Computed values

- C40 tantalum digermanide, P = 5 GPa: HSE12s frequency of the lowest Γ-point optical mode (negative values denote imaginary frequencies) 71.43 cm-1